- 2H-MoS2 in P63/mmc, N on S's site next to a vacancy of S, 2H polytype, at the measured lattice, charge +1, C3v symmetry: HSE06 (remark: the structure may be metastable in r2SCAN) average distance between the defect N atom and 3 neighboring Mo atoms 1.923 Å